Calculated properties

formula & case & functional & remark & initial-state O 1s binding-energy shift (relative to its element's mean in the defect-free film) [eV] & initial-state O 1s binding-energy shift (relative to the same atom without the defect) [eV] \\
\hline
a-InGaZnO$_{4}$ model prepared by cooling at 270 K/ps & O atom (bonded to 1 In, 1 Ga and 2 Zn; to 1 In, 1 Ga and 1 Zn without the defect; 2.52 Å from the defect) at an O vacancy holding one H (charge -1; as H on metal; the missing O was bonded to 1 In, 1 Ga and 1 Zn; nearest metals Zn at 1.6 Å, In at 2.0 Å, Ga at 2.5 Å, Zn at 3.1 Å and Zn at 3.5 Å) & DFT-r2SCAN & not checked against measurements; a learned potential made the glass; it may ionize in a larger cell; metals trap two of the electrons, and in HSE06 such forms are almost never as stable as charge +1; includes a lasting rearrangement of the glass; without the cell's charged background, about 0.2 eV higher per unit of positive charge; with the core hole its sign may differ & -0.22 & 0.32 \\